DFT results

According to r2SCAN+rVV10, RbF(100) [Fm3̄m]/CaSnO₃(010) [Pnma] has a work of separation of 1.51 J/m², a shortest distance across of 2.19 Å and an interface dipole of -2.96 eV.
According to r2SCAN+rVV10, ZnSe(110) [F4̄3m]/Ba₃As₁₄(010) [P2₁/c] has a work of separation of 0.189 J/m², a shortest distance across of 2.40 Å and an interface dipole of -0.199 eV.